Calculated properties

- Sb_Si at the coincidence-site-lattice interface between Si-terminated CoSi2(111) and bcc Ta(110), Γ = 1/1.22 atoms/nm², 5:8 interface supercell, twisted by 24.7°, Ta lattice strained 0.5% and -1.5%: PBEsol (remark: not checked against measurements; an idealized interface, with no sites tried inside the Ta) solute binding energy at the most stable site relative to a substitutional site in bulk CoSi2, negative if bound -0.05 eV